Within vdW-DF2, H2S on clean Co(0001) (1.19 intact molecules per nm²) (remark: at best metastable, as a reacted form is lower in r2SCAN+rVV10) is found to have a shortest bond from adsorbate S to surface Co of 2.45 Å.
Within rev-vdW-DF2, H2S adsorbed on the clean Si-Co-Si-terminated CoSi2(111) surface (0.91 intact molecules per nm²) (remark: at best metastable, as a reacted form is lower in r2SCAN+rVV10) is found to have a shortest bond from adsorbate S to surface Co of 2.25 Å.